Calculated properties

We ran PBE0-D3(BJ)//ωB97X-D3(BJ) on dissociative electron capture by gaseous BrF5 to give BrF4⁻ and atomic fluorine (remark: not checked against measurements) and found that its minimum energy thermochemically required for the reaction at 0 K is -2.89 eV. We ran ωB97M-V//ωB97X-D3(BJ) on the gas-phase dissociative ionization e⁻ + Hdmamp → (CH3)2NCHC(CH3)2OH⁺ + H + 2 e⁻ (parent molecule: 1-dimethylamino-2-methyl-2-propanol) and found that its minimum energy thermochemically required for the reaction at 0 K is 9.04 eV. We ran B2GP-PLYP-D3(BJ)//ωB97X-D3(BJ) on the gas-phase dissociative electron attachment e⁻ + OSiMe3 → Si(O)Me2 + CH3⁻ (parent molecule: trimethylsiloxyl radical) (remark: not checked against measurements) and found that its minimum energy thermochemically required for the reaction at 0 K is 0.98 eV. We ran CCSD(T)//ωB97X-D3(BJ) on the gas-phase dissociative ionization e⁻ + disilazane → NSi2H6⁺ (rearranged) + H + 2 e⁻ (remark: not checked against measurements) and found that its minimum energy thermochemically required for the reaction at 0 K is 10.46 eV. We ran ωB97M-V//ωB97X-D3(BJ) on the gas-phase dissociative ionization e⁻ + YCl3 → YCl2⁺ + Cl + 2 e⁻ (remark: not checked against measurements) and found that its minimum energy thermochemically required for the reaction at 0 K is 11.91 eV. We ran r2SCAN-D4//ωB97X-D3(BJ) on the gas-phase dissociative electron attachment e⁻ + WEtCl5 → WEtCl4⁻ + Cl (remark: not checked against measurements) and found that its minimum energy thermochemically required for the reaction at 0 K is -0.49 eV. When the gas-phase dissociative electron attachment e⁻ + GeMe3(tBu) → GeMe3⁻ + tBu is calculated with ωB97M-V//ωB97X-D3(BJ) (remark: not checked against measurements), the minimum energy thermochemically required for the reaction at 0 K is 1.86 eV. When dissociative electron capture by gaseous WO2F to give WO2 + F⁻ is calculated with B2GP-PLYP-D3(BJ)//ωB97X-D3(BJ) (remark: not checked against measurements), the minimum energy thermochemically required for the reaction at 0 K is 2.88 eV. When the BH2(PH3) + H⁺ + 2e⁻ channel in the electron ionization of gas-phase BH3(PH3) is calculated with CCSD(T)//ωB97X-D3(BJ) (remark: not checked against measurements), the minimum energy thermochemically required for the reaction at 0 K is 17.51 eV. When the gas-phase dissociative electron attachment e⁻ + WCp2H → WCp2 + H⁻ is calculated with r2SCAN-D4//ωB97X-D3(BJ) (remark: not checked against measurements), the minimum energy thermochemically required for the reaction at 0 K is 2.35 eV. When the gas-phase dissociative ionization e⁻ + MgH2 → MgH + H⁺ + 2 e⁻ is calculated with r2SCAN-D4//ωB97X-D3(BJ) (remark: not checked against measurements), the minimum energy thermochemically required for the reaction at 0 K is 16.45 eV. We ran PBE0-D3(BJ)//ωB97X-D3(BJ) on the gas-phase dissociative electron attachment e⁻ + Sn(CH2tBu)Cl3 → SnCl3 + CH2tBu⁻ (remark: not checked against measurements) and found that its minimum energy thermochemically required for the reaction at 0 K is 2.81 eV. We ran B2GP-PLYP-D3(BJ)//ωB97X-D3(BJ) on the gas-phase dissociative electron attachment e⁻ + SnMe(OH)2 → SnMe(OH) + OH⁻ (remark: not checked against measurements) and found that its minimum energy thermochemically required for the reaction at 0 K is 0.63 eV. When the gas-phase electron–BI2 collision process yielding the BI⁺ fragment ion, a neutral I atom and 2 free electrons is calculated with PBE0-D3(BJ)//ωB97X-D3(BJ) (remark: not checked against measurements), the minimum energy thermochemically required for the reaction at 0 K is 11.52 eV. When Br⁻ formation from gaseous GeFBr2 by electron-induced ion-pair dissociation, leaving GeFBr⁺ is calculated with CCSD(T)//ωB97X-D3(BJ) (remark: not checked against measurements), the minimum energy thermochemically required for the reaction at 0 K is 8.40 eV. We ran ωB97M-V//ωB97X-D3(BJ) on the gas-phase dissociative ionization e⁻ + AlHEt2 → AlHEt⁺ + C2H5 + 2 e⁻ (remark: not checked against measurements) and found that its minimum energy thermochemically required for the reaction at 0 K is 9.71 eV. We ran B2GP-PLYP-D3(BJ)//ωB97X-D3(BJ) on the gas-phase dissociative electron attachment e⁻ + Ir(Me-amd)(cod) → Ir(Me-amd)⁻ (rearranged) + cod (Me-amd: N,N'-dimethylacetamidinato, cod: 1,5-cyclooctadiene) (remark: not checked against measurements; includes a large, rough spin-orbit shift; spin-contaminated) and found that its minimum energy thermochemically required for the reaction at 0 K is 4.68 eV. We ran ωB97M-V//ωB97X-D3(BJ) on the gas-phase dissociative ionization e⁻ + TiCl3(StBu) → TiCl2(StBu) + Cl⁺ + 2 e⁻ (remark: not checked against measurements) and found that its minimum energy thermochemically required for the reaction at 0 K is 16.70 eV. We ran r2SCAN-D4//ωB97X-D3(BJ) on the gas-phase dissociative ionization e⁻ + BMe3(OH2) → BMe3⁺ + H2O + 2 e⁻ (remark: not checked against measurements) and found that its minimum energy thermochemically required for the reaction at 0 K is 9.53 eV. When the gas-phase dissociative electron attachment e⁻ + SnF4(NH3) → SnF3(NH3)⁻ (as loosely held pieces) + F is calculated with B2GP-PLYP-D3(BJ)//ωB97X-D3(BJ) (remark: not checked against measurements), the minimum energy thermochemically required for the reaction at 0 K is 1.16 eV. We ran PBE0-D3(BJ)//ωB97X-D3(BJ) on the gas-phase dissociative electron attachment e⁻ + CuCl(vtms) → CuCl⁻ + SiMe3(vinyl) (vtms: vinyltrimethylsilane) (remark: not checked against measurements) and found that its minimum energy thermochemically required for the reaction at 0 K is 0.49 eV. When the gas-phase dissociative electron attachment e⁻ + MoPhCl5 → MoCl5⁻ + Ph is calculated with PBE0-D3(BJ)//ωB97X-D3(BJ) (remark: not checked against measurements), the minimum energy thermochemically required for the reaction at 0 K is -3.36 eV. When the gas-phase ion-pair process e⁻ + ZrCl2(NH2) → ZrCl2⁺ + NH2⁻ + e⁻ is calculated with ωB97M-V//ωB97X-D3(BJ) (remark: not checked against measurements), the minimum energy thermochemically required for the reaction at 0 K is 11.09 eV. We ran B2GP-PLYP-D3(BJ)//ωB97X-D3(BJ) on the gas-phase dissociative ionization e⁻ + TiCl(OMe)2 → Ti(OMe)2⁺ + Cl + 2 e⁻ (remark: not checked against measurements) and found that its minimum energy thermochemically required for the reaction at 0 K is 11.23 eV.